Crystal	Space group	Functional	DMC correction to the cohesive energy [eV atom⁻¹]
TeBr	C2/m	diffusion Monte Carlo on cohesion (with LDA's fixed nodes, against r²SCAN+rVV10)	-0.18
rubidium calcium arsenide (RbCaAs)	P4/nmm	diffusion Monte Carlo on cohesion (with LDA's fixed nodes, against r²SCAN+rVV10)	-0.23
MgSO4	Pnma	diffusion Monte Carlo on cohesion (with LDA's fixed nodes, against r²SCAN)	-0.08
Be2SiC2	P-4m2	diffusion Monte Carlo on cohesion (with LDA's fixed nodes, against r²SCAN)	-0.19
wurtzite MgTe	-	diffusion Monte Carlo on cohesion (with LDA's fixed nodes, against r²SCAN)	0.04
strontium calcium aluminum oxide (SrCaAl4O8)	P21	diffusion Monte Carlo on cohesion (with LDA's fixed nodes, against r²SCAN)	-0.03
gamma-Li2BeSiO4	-	diffusion Monte Carlo on cohesion (with LDA's fixed nodes, against r²SCAN)	-0.02
Li2CaSiSe4	I-42m	diffusion Monte Carlo on cohesion (with LDA's fixed nodes, against r²SCAN)	0.05
Sr3Sb2O6	P-1	diffusion Monte Carlo on cohesion (with LDA's fixed nodes, against r²SCAN)	-0.03
barium strontium oxide (Ba3Sr4O7)	R-3m	diffusion Monte Carlo on cohesion (with LDA's fixed nodes, against r²SCAN)	-0.11
strontium beryllium nitride (SrBe2N2)	I4/mcm	diffusion Monte Carlo on cohesion (with LDA's fixed nodes, against r²SCAN+rVV10)	-0.28
Sr2OTe	P4/nmm	diffusion Monte Carlo on cohesion (with LDA's fixed nodes, against r²SCAN)	-0.04